Relaxed structures from a DFT study of interstitial O near the interface of amorphous Al2O3 on amorphous InGa3Zn2O8

They can include metastable forms and reference structures, such as a clean host or a free molecule. Learned potentials proposed many of the starting structures, and made any amorphous part.

A periodic cell (Al104Ga60In20O317Zn40, charge -2), relaxed in HSE06:
541
Lattice="11 11 0 -11 11 0 0 0 25.3497" pbc="T T T"
Ga -2.58 3.957 0.216
O -3.1 9.332 0.242
O 7.825 9.338 0.224
O 0.372 9.941 0.313
In 2.511 14.842 0.277
O 0.258 20.931 0.305
In 2.551 3.909 0.367
Ga -2.667 15.063 0.363
O 5.609 7.194 0.619
Zn -3.493 11.242 0.616
Zn 7.295 11.234 0.583
Zn -7.445 11.714 0.671
Zn 3.683 11.701 0.683
O -5.12 7.125 0.919
Ga 3.502 7.344 0.942
Ga -1.356 9.122 0.926
Ga -5.443 16.247 0.904
Ga 5.553 16.19 0.908
O 3.685 16.433 1.049
Ga 3.239 18.245 1.028
Ga -1.454 20.114 0.967
O -1.996 5.51 1.135
O 3.707 5.471 1.089
In 0.021 6.211 1.206
O 1.575 7.719 1.151
O 5.808 14.131 1.162
O -5.153 14.185 1.178
O -2.114 16.616 1.2
O 1.436 18.773 1.242
In -0.069 17.237 1.31
Zn -0.096 13.978 1.549
O -1.992 2.881 1.592
Zn -0.042 2.906 1.638
O 0.339 1.012 1.732
O 0.382 12.098 1.746
O -8.038 13.335 1.661
O 3.034 13.327 1.666
O -2.05 13.926 1.68
O 3.333 10.147 1.756
O -7.732 10.172 1.769
Zn 1.505 9.659 1.906
Zn -9.579 9.787 1.906
O -1.967 10.543 2.147
O 8.96 10.544 2.167
O 6.221 11.338 2.206
O -4.658 11.353 2.185
O 0.772 4.508 2.324
O -1.077 7.814 2.316
O 0.581 15.544 2.443
O -1.135 18.841 2.406
Ga -4.88 13.1 2.598
Ga 6.032 13.098 2.619
O -7.075 7.793 2.673
O 3.96 7.827 2.726
O -5.019 5.398 2.771
Zn -2.628 6.419 2.77
O -5.008 16.535 2.754
Zn -2.69 17.446 2.88
Ga -5.347 7.236 3.057
O 7.234 8.024 3.13
Ga -0.668 11.433 3.102
Ga 10.274 11.414 3.122
O -3.699 7.961 3.229
Zn -2.324 3.652 3.279
Ga 5.614 7.295 3.33
Ga 2.813 13.046 3.437
Ga -8.146 13.056 3.446
Zn -2.253 14.666 3.398
Ga -7.133 9.936 3.459
Ga 3.887 9.934 3.473
In -3.672 9.986 3.452
In 7.291 10.032 3.475
O 0.409 9.87 3.58
O 0.378 20.895 3.624
O -6.312 13.558 3.822
O 0.978 6.758 3.879
O 7.284 13.41 3.936
O 4.653 13.536 3.874
Zn -6.203 15.584 3.884
Zn 4.766 15.576 3.937
Ga -0.26 8.111 3.951
O -3.721 13.448 3.993
O 1.006 17.785 3.958
Ga -0.241 19.127 4.004
Ga 1.281 4.849 4.06
O 2.876 11.39 4.144
Ga 1.239 15.861 4.116
O -8.106 11.413 4.161
O -1.004 1.844 4.293
O -2.292 5.217 4.306
Zn 2.831 7.159 4.266
O -0.999 12.832 4.307
Zn 2.9 18.144 4.295
O -5.555 9.812 4.365
O 5.435 9.783 4.429
O -2.311 16.255 4.387
O 1.777 2.987 4.559
O 3.126 5.229 4.649
O 1.743 13.965 4.574
O 3.091 16.191 4.687
O -5.925 7.208 5.007
O 2.972 8.939 5.001
O -8.017 8.96 4.969
O -2.389 10.661 4.976
O 8.604 10.671 4.989
Zn -9.371 10.373 5.124
Zn 1.614 10.361 5.118
O 5.129 7.225 5.151
Ga -2.686 12.495 5.245
Ga 8.304 12.513 5.231
Ga -5.491 13.461 5.534
O -0.946 8.028 5.618
Ga 5.469 13.445 5.575
O 5.903 15.244 5.639
O -5.095 15.275 5.62
O -0.933 19.04 5.678
O 0.532 4.718 5.799
Zn -0.32 2.95 5.861
Ga -6.336 8.848 5.89
Zn -0.281 13.906 5.878
O 0.529 15.704 5.862
Ga 4.61 8.85 5.977
In -3.199 4.978 6.202
O -4.346 12.176 6.16
O 6.643 12.17 6.157
In -3.207 15.974 6.279
Zn 4.791 5.858 6.41
Zn 4.82 16.922 6.37
O -2.247 2.854 6.508
In 2.442 3.867 6.496
O -2.227 13.845 6.524
In 2.459 14.861 6.507
Zn -0.25 6.346 6.579
Zn -0.249 17.337 6.628
In -1.894 9.551 6.701
In 9.102 9.565 6.729
O 0.603 10.3 6.705
O -6.941 13.452 6.708
O 0.62 21.298 6.716
O 4.036 13.422 6.751
O -6.448 10.43 6.95
O 4.534 10.431 7.01
O -3.913 9.163 7.215
O 7.087 9.165 7.267
O 0.943 2.503 7.443
Ga -4.692 10.81 7.389
Ga 6.304 10.81 7.396
O -1.803 5.708 7.459
O 1.345 7.063 7.458
O 0.973 13.479 7.463
O -1.815 16.739 7.509
O 1.328 18.057 7.537
O -4.681 6.03 7.609
O 3.615 5.082 7.733
O -6.759 8.031 7.707
O 3.669 16.087 7.71
O -4.714 17.017 7.662
O 4.217 8.037 7.787
Ga 0.868 8.75 7.774
Zn -9.516 11.641 7.75
Zn 1.494 11.605 7.788
Ga 0.864 19.759 7.801
O -2.151 11.24 8.104
O 8.85 11.258 8.098
O -0.885 8.788 8.426
Ga -6.568 12.918 8.419
Ga 4.432 12.905 8.463
In -2.963 13.212 8.498
In 8.02 13.206 8.488
O -0.877 19.874 8.5
Ga -7.132 9.761 8.601
Zn 2.863 6.687 8.708
Ga 3.856 9.763 8.681
O 6.107 12.144 8.727
O -4.891 12.163 8.707
Zn 2.91 17.701 8.697
In -4.827 7.814 8.754
In 6.169 7.809 8.809
O -7.861 11.72 8.833
O -8.925 9.46 8.947
O 2.033 9.499 8.937
O 3.144 11.715 8.9
Ga -5.567 15.822 8.947
Ga 5.41 15.829 8.883
O -3.91 3.99 9.002
O -3.88 14.996 9.029
Ga 0.348 2.739 9.22
Zn -2.238 5.117 9.226
Ga 0.375 13.756 9.226
Zn -2.209 16.152 9.287
O -1.373 3.209 9.54
O -1.346 14.23 9.544
O -5.522 9.697 9.585
O -6.531 14.286 9.639
O 0.258 0.866 9.685
O 5.465 9.675 9.66
O 0.254 11.881 9.704
O 4.47 14.291 9.655
Ga 9.588 10.943 9.805
Ga -1.421 10.977 9.813
O 1.587 3.941 9.854
O -6.155 6.296 9.915
O -3.227 7.278 9.943
Ga -1.51 7.88 9.878
O 1.609 14.956 9.871
Ga -1.484 18.916 9.947
O 4.854 6.275 9.983
O -3.192 18.265 9.958
O -0.931 6.219 10.344
Zn -9.048 11.032 10.336
Zn 1.927 11.042 10.381
O -0.848 17.265 10.354
O 2.105 6.884 10.638
Zn 6.273 11.232 10.595
Zn -4.73 11.251 10.555
O -2.79 12.048 10.572
O 8.199 12.01 10.569
O 2.251 17.88 10.731
Ga 3.071 3.335 10.832
Ga 3.075 14.323 10.849
O -1.237 9.465 10.934
O -1.228 20.485 11.007
In 0.711 5.372 11.197
In 0.767 16.407 11.249
O -7.999 9.807 11.35
O 2.965 9.785 11.365
O -8.574 12.732 11.494
O 2.435 12.727 11.537
In -1.874 2.586 11.697
Zn -3.259 6.297 11.72
In -1.823 13.649 11.681
Ga 4.303 17.398 11.705
Ga 4.402 6.337 11.787
Zn -3.204 17.341 11.768
Ga 2.184 8.257 11.899
O 3.544 15.652 12.05
Ga 2.196 19.321 11.951
O -0.047 3.514 12.07
O -2.862 4.445 12.124
O 3.529 4.638 12.059
O -5.687 12.015 12.057
O 5.296 11.997 12.102
O -0.012 14.594 12.103
O -2.789 15.492 12.114
O -5.018 6.934 12.358
O 6.034 6.931 12.41
Zn -7.329 11.166 12.546
Zn 3.668 11.099 12.596
O -0.736 1.022 12.806
Ga 1.035 1.52 12.767
Ga -1.19 9.069 12.77
O -0.714 12.095 12.786
Ga 1.075 12.509 12.825
O -2.571 7.847 12.911
O 0.583 8.292 12.948
O -2.548 18.881 12.944
Ga -1.172 20.116 12.877
O 3.454 7.44 13.004
O 3.476 18.498 13.032
O 0.609 19.343 12.989
O 0.656 5.608 13.278
O 0.696 16.672 13.336
Ga -4.834 12.896 13.389
Ga -4.331 8.243 13.495
O -9.047 11.05 13.492
Ga 6.174 12.821 13.454
O -5.015 14.707 13.519
Ga 6.706 8.225 13.588
O 1.945 11.022 13.559
O -2.987 13.132 13.596
O 8.015 13.081 13.61
O 5.985 14.635 13.72
Al -3.201 4.089 13.823
O -4.464 10.029 13.787
O 6.501 10.017 13.823
Zn -6.887 15.101 13.807
Al -3.184 15.12 13.804
Zn 4.131 15.157 13.783
Al 0.131 4.035 13.856
Al 0.158 15.091 13.9
O 1.346 2.753 14.029
O 1.337 13.766 14.062
Al 0.698 7.032 14.235
O -1.322 10.049 14.317
Al 0.714 18.102 14.305
O 9.667 10.017 14.472
Ga -1.576 12.002 14.53
O -1.507 4.019 14.57
Ga 9.411 11.926 14.584
O -1.491 15.044 14.593
O -3.5 16.632 14.748
O -3.53 5.622 14.772
Al -7.256 7.534 14.856
Al 3.721 7.476 14.865
O 4.16 5.674 15.024
O 4.203 16.731 15.032
O -5.226 7.639 15.097
O 5.734 7.561 15.108
O -7.596 9.349 15.099
O 3.344 9.281 15.129
Al -8.994 10.477 15.124
O -5.537 12.352 15.074
O -0.713 7.283 15.224
Al 1.993 10.462 15.217
O 5.502 12.34 15.158
O 2.051 6.796 15.276
Al -4.536 10.871 15.3
O 2.1 17.861 15.314
O -0.698 18.322 15.28
Al 6.442 10.801 15.372
O 3.24 3.391 15.542
O 3.326 14.443 15.512
Al -5.127 5.809 15.64
Al -5.117 16.709 15.583
Al -2.256 6.502 15.722
Al -1.069 9.004 15.742
Al -2.216 17.462 15.733
O -0.473 1.908 15.85
Al 1.462 2.484 15.815
O 0.779 4.283 15.81
Al 2.494 5.108 15.849
Al 1.498 13.556 15.834
O 0.885 15.335 15.815
O -2.929 11.423 15.86
O 8.035 11.366 15.915
O -0.548 12.955 15.895
Al 2.547 16.162 15.854
Al -1.074 19.979 15.988
O 0.71 20.61 15.98
O -2.701 8.257 16.083
O 0.586 9.677 16.078
O -8.709 11.929 16.063
O 2.265 11.974 16.064
O -2.773 19.16 16.109
Al -6.302 13.595 16.216
Al 4.812 13.708 16.189
O -5.197 14.997 16.23
Al -1.166 3.572 16.358
Al -1.271 14.634 16.415
O 5.725 9.735 16.546
O -5.24 9.854 16.545
O 5.838 15.153 16.506
Al -4.387 8.252 16.715
Al -6.92 9.412 16.742
Al 6.559 8.122 16.772
Al 4.057 9.324 16.787
O -2.87 2.869 16.932
O -1.976 5.195 16.905
O -1.781 16.289 16.94
O 4.036 7.606 17.004
O -6.911 7.692 17.012
O -2.937 13.98 17.068
O -4.244 6.418 17.156
O -4.369 17.239 17.2
Al -3.622 4.415 17.358
Al -2.843 12.279 17.413
Al 7.988 12.207 17.474
O 2.559 5.279 17.589
O 2.856 10.187 17.605
O 2.653 16.329 17.598
O -8.076 10.178 17.709
O -6.637 12.722 17.714
O 4.369 12.939 17.672
Al -4.129 15.268 17.656
Al 1.155 20.617 17.716
O 1.576 2.572 17.755
Al 1.096 9.626 17.835
O 1.635 13.602 17.766
Al 2.736 12.019 17.921
Al -8.316 12.003 17.987
O -0.764 20.141 18.002
Al 2.869 6.937 18.135
Al 2.915 18.006 18.145
O -0.623 3.505 18.174
O 1.438 7.947 18.232
O -0.575 14.498 18.179
O 1.443 18.973 18.247
O 6.585 11.575 18.329
O -4.252 11.72 18.297
Al 1.223 4.323 18.375
O -4.088 8.592 18.44
O -0.704 9.162 18.36
Al 1.315 15.35 18.376
Al -0.047 1.822 18.531
O 6.881 8.456 18.489
O -10.145 11.197 18.484
O -1.523 11.856 18.5
O 9.399 11.87 18.456
Al 0.031 12.85 18.541
O 0.985 11.263 18.606
O 0.182 5.744 18.655
O 0.28 16.737 18.72
O -5.46 14.755 18.801
Al -1.425 16.126 18.839
Al -3.688 6.881 18.914
Al -1.475 5.075 18.976
Al -0.195 7.465 19.019
Al -3.627 17.783 18.967
Al -0.147 18.449 19.023
O -3.398 4.761 19.072
O -1.953 6.877 19.086
Al -5.383 12.971 19.079
O -3.26 15.894 19.102
O -1.875 17.938 19.088
Al 5.221 12.498 19.205
Al -4.568 10.171 19.255
Al 9.619 10.304 19.279
Al -1.516 10.327 19.445
O 4.722 9.35 19.546
Al 6.463 9.964 19.485
O 3.53 6.745 19.742
O 3.484 11.895 19.661
O -6.108 9.437 19.794
O -8.12 11.902 19.84
O 3.548 17.833 19.757
O -4.989 6.415 20.009
O 1.949 4.206 20.068
O 6.032 6.418 20.088
O 6.041 13.897 20.117
O 2.078 15.209 20.052
O 0.435 1.91 20.235
O 8.132 10.116 20.16
O -3.079 10.174 20.259
O 0.572 12.947 20.259
Al -9.781 11.167 20.387
O -4.001 13.822 20.436
Al -4.892 15.612 20.364
Al 4.971 7.811 20.517
Al 1.034 11.189 20.5
O -5.514 11.807 20.456
Al 6.245 15.698 20.494
O -8.768 9.629 20.637
O 2.108 9.738 20.583
Al 3.802 10.405 20.648
Al -7.16 10.617 20.642
O 5.828 11.44 20.628
O -1.193 15.649 20.645
O -1.16 4.719 20.7
O 0.253 7.491 20.731
Al -5.982 7.832 20.677
O -0.374 21.299 20.69
Al 3.037 5.431 20.792
Al 3.068 16.51 20.801
O 0.224 18.465 20.755
O -0.548 10.454 20.869
Al 1.389 2.954 21.223
Al -2.571 14.7 21.249
O 4.449 4.458 21.325
O 6.361 8.736 21.327
Al 1.46 14.042 21.254
Al 6.688 12.802 21.435
O 4.507 15.642 21.416
Al 0.153 5.797 21.55
Al 1.787 8.15 21.538
Al 0.118 16.734 21.531
Al 1.835 19.097 21.555
O -4.562 8.306 21.684
Al -4.255 12.533 21.692
O 3.692 8.233 21.811
Al 7.781 9.569 21.806
O 1.927 6.242 21.904
Al -3.375 9.504 21.906
O -3.766 15.846 21.919
O 1.903 17.221 21.882
O -3.73 4.88 22.019
O -7.27 8.048 21.957
O 8.351 13.335 21.958
Al -2.061 4.165 22.132
O -9.893 11.416 22.215
O -2.483 13.132 22.151
O 2.847 13.437 22.22
O 1.121 11.448 22.289
O -8.238 13.445 22.303
O 0.523 3.974 22.362
O 4.004 10.906 22.446
O 0.605 15.018 22.377
O -7.04 10.89 22.495
Al -0.224 21.169 22.498
Al 4.28 14.375 22.632
O -1.762 20.014 22.649
Al -0.303 10.278 22.664
O -4.145 10.954 22.651
Al -6.75 14.324 22.666
O -1.053 6.067 22.814
O -1.837 9.135 22.768
O 7.256 11.06 22.806
O 5.746 13.401 22.818
O -5.251 13.43 22.88
O 0.903 8.883 23.044
Al -8.455 11.807 23.032
Al 2.613 11.84 23.027
O -0.775 16.999 23.06
O 0.915 19.827 23.067
O 5.155 6.407 23.301
Al -4.282 16.723 23.333
Al 4.311 7.895 23.404
Al 5.505 10.788 23.413
Al 8.55 12.318 23.434
Al -4.302 5.768 23.45
Al -1.627 7.516 23.544
Al -1.573 18.466 23.544
Al -6.719 7.818 23.569
Al -5.645 10.701 23.576
O -5.884 6.328 23.709
O 10.058 11.456 23.822
Al -1.996 12.935 23.807
O -1.664 3.785 23.918
Al -0.019 15.415 23.943
O -3.281 18.097 23.912
Al 0.101 3.984 24.031
O -3.283 7.092 24.044
O 5.53 9.111 23.993
O -0.823 11.602 24.03
O -5.564 9.057 24.238
O -1.593 14.635 24.248
O 4.17 14.435 24.39
O -6.849 14.472 24.425
O 3.007 8.038 24.588
O -8.87 11.547 24.687
O 2.258 11.602 24.697
Al 5.837 13.565 24.733
O 2.918 18.98 24.687
O -4.246 4.54 24.815
Al 1.173 8.443 24.775
O 7.622 12.871 24.834
Al -5.189 13.526 24.757
O -4.267 15.636 24.814
Al 1.083 19.422 24.812
O -5.843 11.816 24.928
O 5.283 11.783 24.875
O -3.412 12.835 24.871
O 0.549 2.603 25.045
O 0.997 5.152 24.985
O -0.613 7.765 24.991
Al 6.686 8.148 24.95
Al -4.293 8.13 25.096
O 0.711 13.741 25.061
O 0.988 16.29 25.098
O -0.706 18.775 25.057
Al 0.416 0.759 25.193
Al 0.578 11.854 25.264
